Q: What does r²SCAN give for the titanium mercury boride Ti5HgB8 [P-6m2]?
A: The bulk elastic modulus is 211 GPa.